Calculated properties

formula & case & functional & remark & Fermi contact coupling A_iso of ¹⁷O [MHz] & oxygen-17 principal hyperfine parameter A of smallest magnitude [MHz] & oxygen-17 principal hyperfine parameter A of intermediate magnitude [MHz] & largest-magnitude principal value of the ¹⁷O hyperfine tensor [MHz] \\
\hline
amorphous oxide of Ga and Zn in the atomic ratio 2:1 & O atom (neighbours Ga at 1.86 Å (which has 4 O), Ga at 1.89 Å (3 O), Zn at 1.98 Å (4 O); 3.79 Å from the defect) at an O vacancy holding one H (charge 0; as H on metal; the missing O was bonded to 2 Ga and 1 Zn; nearest metals Ga at 1.8 Å, Ga at 1.9 Å, Zn at 3.3 Å, Ga at 3.3 Å and Ga at 3.3 Å) & HSE06 on r²SCAN geometries & not checked against measurements; a learned potential made the glass; the structure isn't a minimum in HSE06; it may ionize in a larger cell; this form is never the stable one in HSE06 & -99.0 & -88.0 & -88.0 & -122 \\
low-density a-InGaZnO4 model with ρ = 5.24 g·cm⁻³ & O atom (neighbours Ga at 1.84 Å (which has 3 O), Zn at 1.99 Å (4 O), In at 2.04 Å (4 O); 3.5 Å from the defect) at an O vacancy holding one H (charge 0; as H on metal; the missing O was bonded to 2 In, 1 Ga and 1 Zn; nearest metals Zn at 1.7 Å, Ga at 1.9 Å, In at 2.3 Å, In at 2.6 Å and In at 3.9 Å) & LAK on r²SCAN geometries & not checked against measurements; a learned potential made the glass; this form is never the stable one in HSE06 & -70.5 & -57.9 & -58.6 & -95.0 \\